Computed values

Rb3La2BiSe6 (space group C2/m) / r2SCAN+rVV10 / heat of formation -1.70 eV atom⁻¹
Sr3BCNCl2 (space group Pnma) / r2SCAN shifted to the HSE06 gap / na(589 nm) 2.01 / refractive index at 589 nm for light polarized along b 2.01 / refractive index nc at 589 nm 2.29
VCrP (space group P-62m) / DFT-r2SCAN / V 3d contribution to N(EF) in states per eV per V atom 1.19 / Cr 3d contribution to N(EF) in states per eV per Cr atom 0.79 / P 3p contribution to N(EF) in states per eV per P atom 0.092
Rb3TaCl7 (space group P4/mbm) / r2SCAN+rVV10 / mean Bader charge on rubidium atoms 0.89 e / mean Bader charge on tantalum atoms 2.30 e / mean Bader charge on chlorine atoms -0.71 e
Y7AuSe5 (space group Cmcm) / r2SCAN+rVV10 / heat of formation -1.73 eV atom⁻¹
BaAg3Si (space group I4mm) / DFT-r2SCAN / heat of formation -0.22 eV atom⁻¹
NaPt3B (space group P6/mmm) / DFT-r2SCAN / ratio of absorption cross-section to particle volume for a small sphere suspended in water at wavelengths of 400 to 700 nm 20 μm²/μm³ / ratio of absorption cross-section to particle volume for a small sphere suspended in water at wavelengths of 700 to 1350 nm 4.7 μm²/μm³
YZn (space group Pnma) / DFT-r2SCAN / principal EFG component Vzz at the Y site -2.20 ×10²¹ V/m² / (Vxx − Vyy)/Vzz at the Y site 0.95 / principal EFG component Vzz at the Zn site 5.70 ×10²¹ V/m² / (Vxx − Vyy)/Vzz at the Zn site 0.09 / magnitude of CQ(Zn) 16.8 MHz / highest Zn NQR frequency 5.04 MHz